DFT results

Q: What does GGA-PBEsol give for the Zr₄InSiC₂ (11-20) surface (space group P-6m2) (5.0 Å thick)?
A: The electronic density of states near the Fermi level (within about 0.2 eV) is 0.698 states/eV per atom.

Task: estimate the GGA-PBEsol result for a (110) film of Mg₃La₄Sc (~11 Å thick).
Answer: electronic density of states near the Fermi level (within about 0.2 eV) 1.368 states/eV per atom

Q: What does GGA-PBEsol give for a (101) film of TaRu₅Si₄ (thickness t ≈ 9 Å (ordered-cell indices), Co substitution at the outermost Ru sites)?
A: The electronic density of states near the Fermi level (within about 0.2 eV) is 0.470 states/eV per atom, the DOS spin polarization near EF is -0.70 % and the largest single-site spin moment (m_max) is 0.487 μ_B.

Task: estimate the WC result for the Y₄Zn₃Sn (10-10) surface (space group R-3m) (4.4 Å thick).
Answer: electronic density of states near the Fermi level (within about 0.2 eV) 0.944 states/eV per atom

Task: estimate the HSE result for SrIr₂In₂ (space group I4/mmm).
Answer: electronic density of states near the Fermi level (within about 0.2 eV) 0.336 states/eV per atom

Q: What does r²SCAN give for the V₄Cr₃ (010) surface (space group Cm) (4.3 Å thick)?
A: The electronic density of states near the Fermi level (within about 0.2 eV) is 1.126 states/eV per atom.

Q: What does HSE12s give for the (10-10) surface of La3Te2S (space group P-3m1) (11.2 Å film)?
A: The electronic density of states near the Fermi level (within about 0.2 eV) is 0.700 states/eV per atom.

Q: What does MS-PBEl give for the ScPd (010) surface (space group Cmcm) (9.8 Å thick)?
A: The electronic density of states near the Fermi level (within about 0.2 eV) is 0.692 states/eV per atom.